r²SCAN ΔSCF on r²SCAN+rVV10 geometries run on hydroxylated monoclinic HfO2(-111), with 2.3 terminal OH and 2.3 bridging OH per nm², surface Hf atom (bonded to 6 O, and to Cl of the adsorbate; 1.7 Å below the adsorbate-free surface's top heavy atom) beside reacted SiH3Cl (split into SiH3 (on Hf and O) and Cl (on Hf)), coverage 0.76 per nm² (remark: its lab check passed, but had no case like this; other products may be lower; less sure for a transition metal in a compound) finished: XPS chemical shift of Hf 4f7/2 from the substrate component = 0.10 eV, Hf 4f7/2 CLS in the initial-state approximation, relative to the substrate peak = 0.06 eV, final-state contribution to the Hf 4f7/2 core-level shift relative to the substrate peak = 0.04 eV